Task: estimate the SCAN result for Sb substituting for Ti in dolomite-type BaB2TiO6 (space group R-3) (1 in 4).
Answer: net spin moment of the cell 1 μB and largest spin moment on one atom 0.309 μB

Q: What does PBE give for the (11-20) face of InGaAlN3 (space group P3m1) (thickness t = 8.2 Å)?
A: The mean distance to the nearest neighbour is 1.924 Å, the distance between the film's outermost nuclei is 7.240 Å and the shortest distance between two atoms is 1.799 Å.

Task: estimate the LDA result for Mn2PtNi (space group Pmmm) (remark: doubtful).
Answer: transverse speed of sound in a polycrystal 3.454 km/s and elastic Debye temperature 508.2 K

Task: estimate the r2SCAN result for rock salt CaSe (remark: doubtful: it includes the strain energy of another functional's geometry).
Answer: energy of formation -2.31 eV per atom
In experiments on it, the formation enthalpy is -368.4 kJ/mol, or -1.909 eV/atom.

Task: estimate the LDA result for a neutral phosphorus-on-iodine antisite defect in CdHgPI (space group Pmm2) (supercell of 32 atoms).
Answer: calculated widest gap near the Fermi level 0.717 eV and calculated gap between filled and empty levels 0.000 eV

Q: What does LDA give for the (10-10) face of 4H-SiC (5.3 Å slab, dangling bonds saturated with H)?
A: The ionization potential is 5.25 eV.

Task: estimate the PBEsol result for Rb2MnS2 (space group Ibam).
Answer: largest spin moment on one atom 4.281 μB

Task: estimate the LDA result for the (0 1 0) face of β-Ga2Se3 (thickness t = 6.0 Å).
Answer: ionization potential 5.71 eV

Task: estimate the PBE result for HfZrNbN3 (space group C2).
Answer: lattice constant a 5.522 Å, lattice constant b 9.649 Å and lattice constant c 3.195 Å

Task: estimate the PBEsol result for the (0 1 0) face of ordered In0.5Sc0.5N (space group Cm) (thickness t = 3.5 Å).
Answer: mean distance to the nearest neighbour 2.079 Å, distance between the film's outermost nuclei 1.690 Å and shortest distance between two atoms 2.043 Å

Q: What does PBE give for beta-Ge3N4?
A: The volume is 12.7 Å³ per atom.

Task: estimate the PET-MAD-S 1.6 (machine-learned potential) result for D022 TaAl3.
Answer: energy of formation -0.38 eV per atom
Measurements on TaAl3 (I4/mmm) find a formation enthalpy of -95.3 kJ/mol (298 K, Knudsen effusion mass spectrometry).

Q: What does PBEsol give for GaSc2InO6 (space group R3)?
A: The mean electronic relative permittivity is 4.743, the long-wavelength refractive index (mean over directions) is 2.178 and the birefringence (extraordinary less ordinary index) is -0.059.

Task: estimate the LDA result for thortveitite-type In2Si2O7.
Answer: calculated widest gap near the Fermi level 3.122 eV and calculated gap between filled and empty levels 3.122 eV

Q: What does PBE give for the (1 1 0) face of Hf6Al2CN (space group C2/m) (thickness t = 12.7 Å)?
A: The work function is 3.36 eV.

Task: estimate the PBEsol result for NaSbO2 (space group C2/c).
Answer: calculated band gap 1.23 eV

Q: What does LDA (VWN) give for the (11-20) surface of hcp Cu (space group P63/mmc) (7.7 Å film) (remark: doubtful: it includes the strain energy of another functional's geometry)?
A: The surface energy is 2.06 J/m².
As measured, Cu (Fm-3m) has a mean surface energy of 1.73 J/m².

Task: estimate the PBE+D3(BJ) result for In3Al2GaS3Se3 (space group Cm).
Answer: mean electron mass 0.18 electron masses

Q: What does PBEsol give for a (101)-cut slab of MoNi (approximately 11 Å thick, {111} in cubic notation, with platinum replacing the outermost nickel)?
A: The work function is 5.16 eV.

Task: estimate the SevenNet-0 (machine-learned potential) result for Rb3NaLi4O4 (space group Pm) (remark: doubtful: the cell and its end members may not have kept one structure).
Answer: energy of mixing from RbLiO and NaLiO in the Pnma structure 29.20 meV/atom

Q: What does LDA give for ZrTiN2 (space group R-3m)?
A: The density of states within about 0.4 eV of the Fermi level is 0.372 states/eV per atom.

Q: What does PBEsol give for 1T-PtSe2 (space group P-3m1)?
A: The density of states within about 0.2 eV of the Fermi level is 0.243 states/eV per atom.

Task: estimate the rev-vdW-DF2 result for a sheet of GeBi2SeTe3 (space group R3m) (1 layer).
Answer: mean distance to the nearest neighbour 2.996 Å, height between the outermost atoms 11.05 Å and lattice constant a 4.250 Å

Q: What does PBEsol give for the (11-20) surface of HgZnO2 (space group P3m1) (6.8 Å film)?
A: The electron affinity is 5.10 eV.

Q: What does PBEsol give for the (110) surface of CoNi2Cu (space group Pmm2) (4.0 Å film)?
A: The surface energy is 2.11 J/m².

Q: What does r²SCAN+rVV10 give for a sheet of PbSi3C3Sn (space group R3m) (2 layers)?
A: The density of states within about 0.2 eV of the Fermi level is 0.204 states/eV per atom.

Q: What does PBEsol give for a neutral rhodium-on-gallium antisite defect in Li2RhGa (space group I-4m2) (biaxially strained by -3% in the (001) plane, cell of 32 atoms)?
A: The density of states within about 0.4 eV of the Fermi level is 0.387 states/eV per atom.

Q: What does EAM (force field) give for PdNiAg2 (space group Pmmm)?
A: The volume is 15.1 Å³ per atom.

Task: estimate the PBE result for MgCd4ZnO6 (space group Cm).
Answer: mean distance from Mg to its 6 nearest neighbours 2.204 Å and mean distance from Cd to its 6 nearest neighbours 2.363 Å

Q: What does PBE give for Hf2ZrSnO8 (space group I-42m)?
A: The volume is 11.5 Å³ per atom.

Task: estimate the r2SCAN result for a neutral sulfur-on-antimony antisite defect in K2Sb2ZrS6 (space group P-3) (supercell of 33 atoms).
Answer: net spin moment of the cell 1 μB and largest spin moment on one atom 0.183 μB

Task: estimate the LDA result for a titanium atom occupying a hafnium lattice site in HfN (space group Fm-3m) (1 of 16 replaced).
Answer: lattice constant a 4.433 Å, mean distance from the doped site to its 6 nearest neighbours 2.202 Å and change in volume per atom -0.875 %